Calculated properties

At the r2SCAN+rVV10 shifted to the HSE06 gap level, TlPtH2Cl8 (C2/m) shows a calculated absorption onset energy minus bandgap of 0.16 eV, a direct absorption edge (α = 10 μm⁻¹) of 0.99 eV, a direct-transition absorption coefficient α(589 nm) of 3.0 per μm and a η$_{max}$ of an ideal 0.5 μm thick solar cell (direct transitions only) of 14.2 %.

According to r²SCAN, Se2 Te2 V3 (C2/m) has a Pugh's ductility index (B/G) of 1.37, a longitudinal sound velocity of 4.38 km s⁻¹, a transverse wave speed c$_{T}$ of 2.67 km s⁻¹, an average speed of sound of 2.95 km s⁻¹, a Θ$_{D}$ of 312 K and a minimum lattice contribution to the thermal conductivity of 0.69 W/m·K.